Formula, Space group, Theory, Cell volume per atom [Å³/atom]
ordered Mn3Ge0.5Si0.5, #123, DFT-r2SCAN, 12.4